Simulation summary

Task: estimate the r²SCAN+rVV10 result for the band of the symmetric C-H stretch of CH2 bonded to C and N (2 modes per cell) at the reacting site before the step O-H* + O-SiH2(NEt2)* → (O)2SiH2* + HNEt2 (earlier: SiH2(NEt2)2 binds at O-H and loses NEt2 as HNEt2) on InGaZnO₄ (amorphous, surface OH: 6.9 nm⁻²) (1.2 nm² cell) (remark: one small patch, and a learned potential made the glass).
Answer: mean length of the stretching bonds 1.097 Å and Cartesian force constant between the bond's two atoms (along the bond) 28.4 eV/Å²

Task: estimate the ωB97X-D3(BJ) result for the gas-phase protonolysis TS for SnCl₂F₂ + HF → SnClF₃ + HCl (singlet path).
Answer: Sn-Cl distance (breaking bond) 2.57 Å, Sn-Cl Mayer bond order (breaking bond) 0.58, H-F distance (breaking bond) 1.23 Å, H-F Mayer bond order (breaking bond) 0.35, Sn-F distance (forming bond) 2.04 Å and Sn-F Mayer bond order (forming bond) 0.53

Q: What does ωB97X-D3(BJ) give for the gas-phase abstraction Ir(Me-amd)(CO)2 + Cl → Ir(CH3NC(CH2)NCH3)(CO)2 + HCl (Me-amd: N,N'-dimethylacetamidinate)?
A: The reaction entropy at 298 K and 1 bar is 19.4 J/(mol K) and the zero-point contribution to the reaction enthalpy is -17.6 kJ/mol.

Task: estimate the optB88-vdW//rev-vdW-DF2 result for the surface reaction MoO(HCl)(NH₂)Cl₃(ads) → MoO(NH₂)Cl₃(ads) + HCl(ads) on Mo/N-terminated β-Mo₂N(001) (remark: this method puts whole depositions too far uphill).
Answer: reaction energy (each species adsorbed separately) -2.00 eV